Compound & Space group & Case & Theory & Remark & Result \\
\hline
CaAl2O4 & P21/m & aluminum self-interstitial (Al_{i}) & r2SCAN with HSE06 band edges & - & unpaired electrons (charge +3) 0.00; unpaired electrons (charge +2) 1; unpaired electrons (charge +1) 0.00; unpaired electrons (charge 0) 1; unpaired electrons (charge -1) 0.00 \\
RaSb2F12 & C2 & - & HSE06 & - & theoretical layer band gap 7.68 eV \\
AgMnO4 & P21/c & hydrogen in an interstitial position (H_{i}) & r2SCAN with HSE06 band edges & further charges may be stable & unpaired electrons (charge +1) 0.00; unpaired electrons (charge 0) 1 \\
BaLa2In2O7 (001) & P42/mnm & Ba2O2 termination above O, from the bulk band edges & r2SCAN & - & ionization potential 3.82 eV \\